Relaxed structures from a DFT study of Al(dmap)I adsorbed on Al/Cu-terminated η2-CuAl(001) (axes b < c < a)

They can include metastable forms and reference structures, such as a clean host or a free molecule. Learned potentials proposed many of the starting structures, and made any amorphous part.

A slab (Al61C5Cu55H12INO), relaxed in rev-vdW-DF2 with the first 80 atoms held:
136
Lattice="11.861 0 0 -5.7262 10.3872 0 0 0 30" pbc="T T F"
Al 3.222 1.439 6
Cu 5.719 1.651 6.026
Al -0.295 3.516 6
Cu 2.202 3.728 6.026
Al 8.048 5.594 6
Cu -1.315 5.806 6.026
Al 4.531 7.671 6
Cu 7.028 7.883 6.026
Al 1.013 9.749 6
Cu 3.511 9.961 6.026
Al 8.217 1.863 6.053
Al 4.699 3.94 6.053
Al 1.182 6.018 6.053
Al -2.335 8.095 6.053
Al 6.008 10.173 6.053
Cu 1.074 1.818 7.314
Cu 9.417 3.895 7.314
Cu 5.9 5.973 7.314
Cu 2.382 8.05 7.314
Cu -1.135 10.128 7.314
Cu 10.333 1.429 7.399
Cu 6.815 3.507 7.399
Cu 3.298 5.584 7.399
Cu -0.219 7.662 7.399
Cu -3.737 9.739 7.399
Al 5.745 1.694 8.638
Al 2.228 3.772 8.638
Al -1.29 5.849 8.638
Al 7.054 7.926 8.638
Al 3.536 10.004 8.638
Al 2.954 0.985 8.86
Al -0.563 3.063 8.86
Al 7.78 5.14 8.86
Al 4.263 7.217 8.86
Al 0.745 9.295 8.86
Al 0.163 0.276 9.083
Al 8.507 2.353 9.083
Al 4.989 4.431 9.083
Al 1.472 6.508 9.083
Al -2.046 8.586 9.083
Cu 7.436 0.541 10.321
Cu 3.919 2.618 10.321
Cu 0.401 4.696 10.321
Cu -3.116 6.773 10.321
Cu 5.227 8.851 10.321
Cu 4.834 0.152 10.406
Cu 1.317 2.229 10.406
Cu -2.201 4.307 10.406
Cu 6.143 6.384 10.406
Cu 2.625 8.462 10.406
Al 9.552 0.107 11.668
Cu 0.189 0.319 11.694
Al 2.686 0.531 11.72
Al 6.035 2.185 11.668
Cu 8.532 2.397 11.694
Al -0.832 2.608 11.72
Al 2.517 4.262 11.668
Cu 5.015 4.474 11.694
Al 7.512 4.686 11.72
Al -1 6.34 11.668
Cu 1.497 6.551 11.694
Al 3.995 6.763 11.72
Al -4.518 8.417 11.668
Cu -2.02 8.629 11.694
Al 0.477 8.841 11.72
Cu 7.404 0.486 12.982
Cu 3.886 2.564 12.982
Cu 0.369 4.641 12.982
Cu -3.148 6.718 12.982
Cu 5.195 8.796 12.982
Cu 4.802 0.097 13.067
Cu 1.284 2.175 13.067
Cu -2.233 4.252 13.067
Cu 6.111 6.33 13.067
Cu 2.593 8.407 13.067
Al 0.214 0.362 14.305
Al 8.557 2.44 14.305
Al 5.04 4.517 14.305
Al 1.523 6.595 14.305
Al -1.995 8.672 14.305
Al 5.8 1.758 14.53
Al 2.262 3.85 14.534
Al -1.248 5.913 14.535
Al 3.583 10.065 14.534
Al 7.073 7.973 14.564
Al -0.528 3.113 14.732
Al 7.828 5.171 14.747
Al 0.778 9.356 14.749
Al 3 1.055 14.842
Al 4.271 7.276 14.753
Cu 10.25 1.307 16.041
Cu 6.723 3.378 16.077
Cu 3.233 5.441 16.091
Cu -0.284 7.528 16.06
Cu -3.855 9.62 16.063
Cu 7.715 0.992 16.179
Cu 4.17 3.038 16.206
Cu 0.676 5.161 16.196
Cu -2.872 7.229 16.158
Cu 5.509 9.291 16.196
Al -1.568 9.366 17.006
Al 8.936 3.091 17.104
Al 5.45 5.202 17.127
Al 1.924 7.259 17.106
Al 0.511 1.021 17.236
Cu -0.479 3.26 17.223
Cu 7.881 5.317 17.247
Al 1.984 3.367 17.316
Al -1.524 5.498 17.313
Cu 4.384 7.392 17.256
Cu 0.871 9.476 17.252
Al 3.351 9.644 17.34
Al 5.557 1.34 17.357
Cu 3.047 1.116 17.463
Al 6.888 7.619 17.511
Al -3.576 10.021 19.111
O -4.352 8.321 19.165
H -1.591 7.846 19.73
H -0.649 9.336 19.984
H 5.935 6.261 20.109
H -3.499 6.703 20.121
I -0.044 0.838 20.234
C 7.67 7.53 20.373
C -1.359 8.641 20.453
C 6.343 6.964 20.847
N -2.596 9.373 20.831
H 5.616 7.775 21
H 4.155 0.783 21.236
H -0.902 8.192 21.352
C -3.583 8.445 21.442
C 3.476 0.091 21.754
H 6.486 6.422 21.796
H -4.377 9.061 21.888
H 2.562 0.63 22.035
H -3.105 7.845 22.237
H -1.754 10.081 22.655

A slab (Al61C5Cu55H12INO), relaxed in rev-vdW-DF2 with the first 80 atoms held:
136
Lattice="11.861 0 0 -5.7262 10.3872 0 0 0 30" pbc="T T F"
Al 3.222 1.439 6
Cu 5.719 1.651 6.026
Al -0.295 3.516 6
Cu 2.202 3.728 6.026
Al 8.048 5.594 6
Cu -1.315 5.806 6.026
Al 4.531 7.671 6
Cu 7.028 7.883 6.026
Al 1.013 9.749 6
Cu 3.511 9.961 6.026
Al 8.217 1.863 6.053
Al 4.699 3.94 6.053
Al 1.182 6.018 6.053
Al -2.335 8.095 6.053
Al 6.008 10.173 6.053
Cu 1.074 1.818 7.314
Cu 9.417 3.895 7.314
Cu 5.9 5.973 7.314
Cu 2.382 8.05 7.314
Cu -1.135 10.128 7.314
Cu 10.333 1.429 7.399
Cu 6.815 3.507 7.399
Cu 3.298 5.584 7.399
Cu -0.219 7.662 7.399
Cu -3.737 9.739 7.399
Al 5.745 1.694 8.638
Al 2.228 3.772 8.638
Al -1.29 5.849 8.638
Al 7.054 7.926 8.638
Al 3.536 10.004 8.638
Al 2.954 0.985 8.86
Al -0.563 3.063 8.86
Al 7.78 5.14 8.86
Al 4.263 7.217 8.86
Al 0.745 9.295 8.86
Al 0.163 0.276 9.083
Al 8.507 2.353 9.083
Al 4.989 4.431 9.083
Al 1.472 6.508 9.083
Al -2.046 8.586 9.083
Cu 7.436 0.541 10.321
Cu 3.919 2.618 10.321
Cu 0.401 4.696 10.321
Cu -3.116 6.773 10.321
Cu 5.227 8.851 10.321
Cu 4.834 0.152 10.406
Cu 1.317 2.229 10.406
Cu -2.201 4.307 10.406
Cu 6.143 6.384 10.406
Cu 2.625 8.462 10.406
Al 9.552 0.107 11.668
Cu 0.189 0.319 11.694
Al 2.686 0.531 11.72
Al 6.035 2.185 11.668
Cu 8.532 2.397 11.694
Al -0.832 2.608 11.72
Al 2.517 4.262 11.668
Cu 5.015 4.474 11.694
Al 7.512 4.686 11.72
Al -1 6.34 11.668
Cu 1.497 6.551 11.694
Al 3.995 6.763 11.72
Al -4.518 8.417 11.668
Cu -2.02 8.629 11.694
Al 0.477 8.841 11.72
Cu 7.404 0.486 12.982
Cu 3.886 2.564 12.982
Cu 0.369 4.641 12.982
Cu -3.148 6.718 12.982
Cu 5.195 8.796 12.982
Cu 4.802 0.097 13.067
Cu 1.284 2.175 13.067
Cu -2.233 4.252 13.067
Cu 6.111 6.33 13.067
Cu 2.593 8.407 13.067
Al 0.214 0.362 14.305
Al 8.557 2.44 14.305
Al 5.04 4.517 14.305
Al 1.523 6.595 14.305
Al -1.995 8.672 14.305
Al 5.785 1.759 14.529
Al -1.245 5.925 14.523
Al 7.087 7.986 14.526
Al 3.572 10.066 14.522
Al 2.26 3.824 14.58
Al 3.003 1 14.731
Al -0.575 3.112 14.727
Al 7.811 5.182 14.749
Al 4.283 7.251 14.73
Al 0.765 9.335 14.743
Cu 10.24 1.277 16.062
Cu 4.165 3.041 16.136
Cu 6.711 3.38 16.076
Cu 0.657 5.106 16.124
Cu 3.201 5.463 16.11
Cu -2.859 7.198 16.148
Cu -0.26 7.497 16.101
Cu -3.818 9.585 16.058
Cu 7.682 0.974 16.161
Cu 5.488 9.285 16.163
Al 0.588 0.985 17.126
Al 8.909 3.057 17.116
Al -1.616 9.275 17.107
Cu 3.056 1.099 17.229
Cu -0.497 3.2 17.213
Cu 4.355 7.364 17.21
Cu 0.832 9.444 17.239
Al 3.278 9.559 17.247
Al 5.509 1.321 17.317
Al 5.376 5.089 17.288
Cu 7.868 5.287 17.251
Al -1.512 5.454 17.279
Al 6.809 7.503 17.274
Al 2.007 3.337 17.427
Al 1.841 7.15 17.438
O 1.808 6.533 19.263
Al 2.476 4.81 19.378
H 1.085 9.137 19.848
H -0.431 4.765 19.989
H -0.054 6.955 20.064
I 4.979 4.877 20.3
C 1.009 7.034 20.366
H 0.089 3.148 20.483
C 1.341 8.479 20.692
C 0.009 4.192 20.815
H 2.416 8.587 20.904
N 1.364 4.705 21.148
C 1.304 6.13 21.563
H 0.764 8.808 21.571
H -0.645 4.257 21.702
H 2.054 2.837 21.843
H 2.295 6.391 21.969
C 1.947 3.865 22.217
H 0.548 6.273 22.357
H 2.938 4.247 22.488
H 1.288 3.864 23.101

A slab (Al61C5Cu55H12INO), relaxed in rev-vdW-DF2 with the first 80 atoms held:
136
Lattice="11.861 0 0 -5.7262 10.3872 0 0 0 30" pbc="T T F"
Al 3.222 1.439 6
Cu 5.719 1.651 6.026
Al -0.295 3.516 6
Cu 2.202 3.728 6.026
Al 8.048 5.594 6
Cu -1.315 5.806 6.026
Al 4.531 7.671 6
Cu 7.028 7.883 6.026
Al 1.013 9.749 6
Cu 3.511 9.961 6.026
Al 8.217 1.863 6.053
Al 4.699 3.94 6.053
Al 1.182 6.018 6.053
Al -2.335 8.095 6.053
Al 6.008 10.173 6.053
Cu 1.074 1.818 7.314
Cu 9.417 3.895 7.314
Cu 5.9 5.973 7.314
Cu 2.382 8.05 7.314
Cu -1.135 10.128 7.314
Cu 10.333 1.429 7.399
Cu 6.815 3.507 7.399
Cu 3.298 5.584 7.399
Cu -0.219 7.662 7.399
Cu -3.737 9.739 7.399
Al 5.745 1.694 8.638
Al 2.228 3.772 8.638
Al -1.29 5.849 8.638
Al 7.054 7.926 8.638
Al 3.536 10.004 8.638
Al 2.954 0.985 8.86
Al -0.563 3.063 8.86
Al 7.78 5.14 8.86
Al 4.263 7.217 8.86
Al 0.745 9.295 8.86
Al 0.163 0.276 9.083
Al 8.507 2.353 9.083
Al 4.989 4.431 9.083
Al 1.472 6.508 9.083
Al -2.046 8.586 9.083
Cu 7.436 0.541 10.321
Cu 3.919 2.618 10.321
Cu 0.401 4.696 10.321
Cu -3.116 6.773 10.321
Cu 5.227 8.851 10.321
Cu 4.834 0.152 10.406
Cu 1.317 2.229 10.406
Cu -2.201 4.307 10.406
Cu 6.143 6.384 10.406
Cu 2.625 8.462 10.406
Al 9.552 0.107 11.668
Cu 0.189 0.319 11.694
Al 2.686 0.531 11.72
Al 6.035 2.185 11.668
Cu 8.532 2.397 11.694
Al -0.832 2.608 11.72
Al 2.517 4.262 11.668
Cu 5.015 4.474 11.694
Al 7.512 4.686 11.72
Al -1 6.34 11.668
Cu 1.497 6.551 11.694
Al 3.995 6.763 11.72
Al -4.518 8.417 11.668
Cu -2.02 8.629 11.694
Al 0.477 8.841 11.72
Cu 7.404 0.486 12.982
Cu 3.886 2.564 12.982
Cu 0.369 4.641 12.982
Cu -3.148 6.718 12.982
Cu 5.195 8.796 12.982
Cu 4.802 0.097 13.067
Cu 1.284 2.175 13.067
Cu -2.233 4.252 13.067
Cu 6.111 6.33 13.067
Cu 2.593 8.407 13.067
Al 0.214 0.362 14.305
Al 8.557 2.44 14.305
Al 5.04 4.517 14.305
Al 1.523 6.595 14.305
Al -1.995 8.672 14.305
Al 5.782 1.766 14.533
Al 2.267 3.837 14.538
Al -1.245 5.915 14.534
Al 7.114 7.998 14.512
Al 3.559 10.075 14.537
Al 0.752 9.355 14.744
Al 2.982 1.039 14.763
Al -0.527 3.118 14.767
Al 7.816 5.198 14.758
Al 4.312 7.261 14.778
Cu 10.255 1.288 16.074
Cu 6.729 3.381 16.064
Cu 3.227 5.446 16.052
Cu -0.3 7.527 16.071
Cu 5.466 9.283 16.147
Cu -3.826 9.6 16.077
Cu 7.702 0.997 16.189
Cu 4.183 3.06 16.194
Cu 0.674 5.153 16.209
Cu -2.857 7.22 16.181
Al 0.584 0.989 17.139
Al 8.944 3.109 17.072
Al 1.944 7.299 17.06
Al -1.616 9.311 17.123
Al 5.419 5.146 17.16
Cu 0.847 9.467 17.245
Cu 3.047 1.143 17.271
Al 5.524 1.308 17.319
Cu -0.464 3.228 17.275
Al 2.005 3.387 17.321
Cu 7.867 5.317 17.27
Al -1.516 5.481 17.321
Cu 4.368 7.347 17.304
Al 6.851 7.573 17.361
Al 3.326 9.732 17.444
O 3.802 9.856 19.29
Al 4.591 8.171 19.454
H 8.711 2.032 19.804
H 1.633 8.054 19.927
H 1.914 10.225 20.051
H 2.183 6.431 20.416
C 2.969 10.336 20.37
I 6.985 8.604 20.496
C 8.984 1.407 20.667
C 2.06 7.468 20.754
H 10.055 1.555 20.875
N 3.386 8.014 21.149
H 8.395 1.751 21.532
H 1.372 7.499 21.616
C 3.267 9.439 21.575
H 4.077 6.157 21.877
H 4.236 9.725 22.012
C 3.945 7.185 22.241
H 2.483 9.542 22.347
H 4.922 7.583 22.541
H 3.258 7.178 23.104

A slab (Al61C5Cu55H12INO), relaxed in rev-vdW-DF2 with the first 80 atoms held:
136
Lattice="11.861 0 0 -5.7262 10.3872 0 0 0 30" pbc="T T F"
Al 3.222 1.439 6
Cu 5.719 1.651 6.026
Al -0.295 3.516 6
Cu 2.202 3.728 6.026
Al 8.048 5.594 6
Cu -1.315 5.806 6.026
Al 4.531 7.671 6
Cu 7.028 7.883 6.026
Al 1.013 9.749 6
Cu 3.511 9.961 6.026
Al 8.217 1.863 6.053
Al 4.699 3.94 6.053
Al 1.182 6.018 6.053
Al -2.335 8.095 6.053
Al 6.008 10.173 6.053
Cu 1.074 1.818 7.314
Cu 9.417 3.895 7.314
Cu 5.9 5.973 7.314
Cu 2.382 8.05 7.314
Cu -1.135 10.128 7.314
Cu 10.333 1.429 7.399
Cu 6.815 3.507 7.399
Cu 3.298 5.584 7.399
Cu -0.219 7.662 7.399
Cu -3.737 9.739 7.399
Al 5.745 1.694 8.638
Al 2.228 3.772 8.638
Al -1.29 5.849 8.638
Al 7.054 7.926 8.638
Al 3.536 10.004 8.638
Al 2.954 0.985 8.86
Al -0.563 3.063 8.86
Al 7.78 5.14 8.86
Al 4.263 7.217 8.86
Al 0.745 9.295 8.86
Al 0.163 0.276 9.083
Al 8.507 2.353 9.083
Al 4.989 4.431 9.083
Al 1.472 6.508 9.083
Al -2.046 8.586 9.083
Cu 7.436 0.541 10.321
Cu 3.919 2.618 10.321
Cu 0.401 4.696 10.321
Cu -3.116 6.773 10.321
Cu 5.227 8.851 10.321
Cu 4.834 0.152 10.406
Cu 1.317 2.229 10.406
Cu -2.201 4.307 10.406
Cu 6.143 6.384 10.406
Cu 2.625 8.462 10.406
Al 9.552 0.107 11.668
Cu 0.189 0.319 11.694
Al 2.686 0.531 11.72
Al 6.035 2.185 11.668
Cu 8.532 2.397 11.694
Al -0.832 2.608 11.72
Al 2.517 4.262 11.668
Cu 5.015 4.474 11.694
Al 7.512 4.686 11.72
Al -1 6.34 11.668
Cu 1.497 6.551 11.694
Al 3.995 6.763 11.72
Al -4.518 8.417 11.668
Cu -2.02 8.629 11.694
Al 0.477 8.841 11.72
Cu 7.404 0.486 12.982
Cu 3.886 2.564 12.982
Cu 0.369 4.641 12.982
Cu -3.148 6.718 12.982
Cu 5.195 8.796 12.982
Cu 4.802 0.097 13.067
Cu 1.284 2.175 13.067
Cu -2.233 4.252 13.067
Cu 6.111 6.33 13.067
Cu 2.593 8.407 13.067
Al 0.214 0.362 14.305
Al 8.557 2.44 14.305
Al 5.04 4.517 14.305
Al 1.523 6.595 14.305
Al -1.995 8.672 14.305
Al 2.268 3.839 14.529
Al -1.255 5.908 14.529
Al 7.089 7.985 14.529
Al 3.582 10.075 14.522
Al 5.769 1.747 14.578
Al 2.943 1.037 14.731
Al -0.534 3.103 14.749
Al 7.798 5.175 14.723
Al 0.795 9.309 14.733
Al 4.286 7.264 14.751
Cu 7.669 0.956 16.103
Cu 10.215 1.311 16.09
Cu 4.17 3.041 16.14
Cu 6.751 3.368 16.095
Cu 3.238 5.431 16.081
Cu -0.306 7.508 16.065
Cu -3.831 9.595 16.061
Cu 0.663 5.121 16.159
Cu -2.857 7.217 16.168
Cu 5.474 9.283 16.155
Al 0.563 0.99 17.107
Al 1.893 7.202 17.118
Al -1.624 9.307 17.124
Cu 3.01 1.133 17.228
Cu -0.471 3.214 17.249
Cu 7.863 5.298 17.197
Cu 0.838 9.423 17.229
Al 2.016 3.387 17.321
Al 5.38 5.082 17.3
Al -1.546 5.415 17.266
Cu 4.35 7.364 17.255
Al 6.802 7.51 17.278
Al 3.292 9.619 17.285
Al 5.481 1.301 17.432
Al 8.895 3.003 17.38
O 8.397 2.629 19.178
Al 6.583 2.378 19.392
H 10.173 1.721 19.712
H 0.733 9.883 20.126
H 8.599 0.124 20.192
C 9.284 2.148 20.215
I 5.409 4.582 20.319
H -1.49 3.978 20.489
C 8.555 0.979 20.886
N 7.102 1.27 21.109
C 9.735 3.31 21.088
C 0.603 10.384 21.097
H 5.263 0.221 21.235
H 8.886 3.905 21.455
H 9.035 0.682 21.835
H -1.538 2.947 21.945
H 0.95 9.723 21.909
C 6.876 1.944 22.412
H 5.806 2.155 22.528
H 7.422 2.891 22.454
H 7.214 1.287 23.232

A slab (Al61C5Cu55H12INO), relaxed in rev-vdW-DF2 with the first 80 atoms held:
136
Lattice="11.861 0 0 -5.7262 10.3872 0 0 0 30" pbc="T T F"
Al 3.222 1.439 6
Cu 5.719 1.651 6.026
Al -0.295 3.516 6
Cu 2.202 3.728 6.026
Al 8.048 5.594 6
Cu -1.315 5.806 6.026
Al 4.531 7.671 6
Cu 7.028 7.883 6.026
Al 1.013 9.749 6
Cu 3.511 9.961 6.026
Al 8.217 1.863 6.053
Al 4.699 3.94 6.053
Al 1.182 6.018 6.053
Al -2.335 8.095 6.053
Al 6.008 10.173 6.053
Cu 1.074 1.818 7.314
Cu 9.417 3.895 7.314
Cu 5.9 5.973 7.314
Cu 2.382 8.05 7.314
Cu -1.135 10.128 7.314
Cu 10.333 1.429 7.399
Cu 6.815 3.507 7.399
Cu 3.298 5.584 7.399
Cu -0.219 7.662 7.399
Cu -3.737 9.739 7.399
Al 5.745 1.694 8.638
Al 2.228 3.772 8.638
Al -1.29 5.849 8.638
Al 7.054 7.926 8.638
Al 3.536 10.004 8.638
Al 2.954 0.985 8.86
Al -0.563 3.063 8.86
Al 7.78 5.14 8.86
Al 4.263 7.217 8.86
Al 0.745 9.295 8.86
Al 0.163 0.276 9.083
Al 8.507 2.353 9.083
Al 4.989 4.431 9.083
Al 1.472 6.508 9.083
Al -2.046 8.586 9.083
Cu 7.436 0.541 10.321
Cu 3.919 2.618 10.321
Cu 0.401 4.696 10.321
Cu -3.116 6.773 10.321
Cu 5.227 8.851 10.321
Cu 4.834 0.152 10.406
Cu 1.317 2.229 10.406
Cu -2.201 4.307 10.406
Cu 6.143 6.384 10.406
Cu 2.625 8.462 10.406
Al 9.552 0.107 11.668
Cu 0.189 0.319 11.694
Al 2.686 0.531 11.72
Al 6.035 2.185 11.668
Cu 8.532 2.397 11.694
Al -0.832 2.608 11.72
Al 2.517 4.262 11.668
Cu 5.015 4.474 11.694
Al 7.512 4.686 11.72
Al -1 6.34 11.668
Cu 1.497 6.551 11.694
Al 3.995 6.763 11.72
Al -4.518 8.417 11.668
Cu -2.02 8.629 11.694
Al 0.477 8.841 11.72
Cu 7.404 0.486 12.982
Cu 3.886 2.564 12.982
Cu 0.369 4.641 12.982
Cu -3.148 6.718 12.982
Cu 5.195 8.796 12.982
Cu 4.802 0.097 13.067
Cu 1.284 2.175 13.067
Cu -2.233 4.252 13.067
Cu 6.111 6.33 13.067
Cu 2.593 8.407 13.067
Al 0.214 0.362 14.305
Al 8.557 2.44 14.305
Al 5.04 4.517 14.305
Al 1.523 6.595 14.305
Al -1.995 8.672 14.305
Al 5.783 1.756 14.532
Al 2.267 3.836 14.53
Al -1.249 5.922 14.521
Al 3.581 10.07 14.546
Al 7.06 7.962 14.605
Al 2.977 1.034 14.74
Al 7.841 5.168 14.746
Al 4.279 7.259 14.725
Al 0.755 9.351 14.744
Al -0.533 3.115 14.753
Cu 10.277 1.284 16.089
Cu 6.748 3.363 16.056
Cu 3.22 5.442 16.065
Cu -0.304 7.525 16.063
Cu -3.83 9.617 16.07
Cu 7.704 0.975 16.174
Cu 4.194 3.068 16.179
Cu 0.668 5.146 16.17
Cu -2.859 7.214 16.181
Cu 5.488 9.32 16.213
Al 8.945 3.061 17.12
Al 5.453 5.179 17.083
Al 1.921 7.269 17.092
Al -1.633 9.3 17.122
Cu 3.068 1.148 17.226
Cu 4.373 7.378 17.206
Cu 0.822 9.452 17.247
Al 0.584 0.967 17.306
Al 5.53 1.306 17.305
Cu -0.46 3.227 17.251
Al 1.994 3.368 17.277
Cu 7.893 5.275 17.261
Al -1.508 5.469 17.306
Al 3.282 9.691 17.429
Al 6.93 7.537 17.518
Al 5.415 8.787 19.175
O 3.86 9.826 19.221
H 7.684 1.223 19.954
H 3.028 7.087 19.997
I 0.798 0.44 20.186
H 2.142 9.166 20.162
H 4.423 6.033 20.296
C 3.026 9.791 20.4
C 3.812 6.838 20.724
C 8.299 0.806 20.765
H 9.171 1.459 20.921
N 4.671 8.022 20.983
H 6.356 6.853 21.476
C 3.858 9.152 21.517
H 7.689 0.788 21.681
H 3.353 6.498 21.669
C 5.742 7.641 21.932
H 4.562 9.898 21.914
H 6.377 8.512 22.137
H 3.208 8.8 22.338
H 5.304 7.267 22.873
